{"compound": "Sc2CuAu", "space_group": "Fm-3m", "method": "r2SCAN", "reflectance at 450 nm [%]": 29, "reflectance at 550 nm [%]": 26, "reflectance at 633 nm [%]": 50, "reflectance at 650 nm [%]": 52}
{"compound": "Pd6Zn2Si", "space_group": "P-62m", "method": "r2SCAN", "reflectance at 450 nm [%]": 51, "reflectance at 550 nm [%]": 61, "reflectance at 633 nm [%]": 65, "reflectance at 650 nm [%]": 65}